Computed values

With DFT (PBE), we obtain for PtPdAuIn(110) surface in Pmm2 (9.5 Å film) a specific surface energy of 0.9 J/m².
With AM05, we obtain for the (11-20) surface of Ta2AsP in P-6m2 (8.3 Å film) (remark: doubtful: it includes the strain energy of another functional's geometry) a specific surface energy of 2.6 J/m².
Calculations on Ba3Ge2(100) surface in P43212 (12.5 Å film) with r2SCAN meta-GGA (remark: doubtful: it includes the strain energy of another functional's geometry) yield a specific surface energy of 0.6 J/m².
With DFT (PBEsol), we obtain for Y2ScAlO6(11-20) surface in R-3 (10.9 Å film) a specific surface energy of 1.2 J/m².
Calculations on Al2O3(11-20) surface in R3m (6.0 Å film) with DFT (PBE) (remark: doubtful: it includes the strain energy of another functional's geometry) yield a specific surface energy of 1.1 J/m². In experiments on Al2O3 (phase not stated), the mean surface energy is 0.9 J/m².
With MACE-MPA-0+D3(BJ) (machine-learned potential), we obtain for ordered GaP0.6As0.4(100) surface in I-4m2 (7.9 Å film) a specific surface energy of 0.9 J/m².
With vdW-DF2, we obtain for Ga2NP(11-20) surface in P3m1 (3.6 Å film) (remark: doubtful: it includes the strain energy of another functional's geometry) a specific surface energy of 0.3 J/m².
With DFT (PBEsol), we obtain for Cs2LiVS4(100) surface in Fddd (5.8 Å film) a specific surface energy of 0.8 J/m².
With r2SCAN meta-GGA, we obtain for ZrWC(11-20) surface in P3m1 (7.9 Å film) (remark: doubtful: it includes the strain energy of another functional's geometry) a specific surface energy of 2.8 J/m².
Calculations on Rh3Al(0001) surface in P63/mmc (4.3 Å film) with BLYP (remark: doubtful: it includes the strain energy of another functional's geometry) yield a specific surface energy of 1.2 J/m².
With DFT (PBEsol), we obtain for MgSiO3(100) surface in C2/m (15.5 Å film) a specific surface energy of 1.1 J/m².
With DFT (PBEsol), we obtain for LaAsTe(010) surface in Pnma (4.1 Å film) a specific surface energy of 0.8 J/m².